Simulation summary

- the reactant complex of the gas-phase insertion NbH3Cp2 + SiF2 → NbH2(SiHF2)Cp2, singlet: PBE0-D3(BJ)//ωB97X-D3(BJ) (remark: not checked against measurements) enthalpy at 298 K relative to the separated reactants -67.2 kJ/mol
- monoclinic HfO2(-111) hydroxylated to 2.3 bridged and 2.3 terminal OH groups/nm², O atom (bonded to H and C, and to Hf of the surface; donating 2 H bonds to O) of intact adsorbed 2,2,6,6-tetramethyl-3,5-heptanedione (enol), adsorbed at a surface density of 0.57 × 10¹⁴ per cm²: PBEsol ΔSCF on r2SCAN+rVV10 geometries (remark: not checked against measurements; at best metastable, as a reacted form is lower) core-level O 1s binding-energy shift (relative to O bonded to H and C in gaseous Hthd) 0.52 eV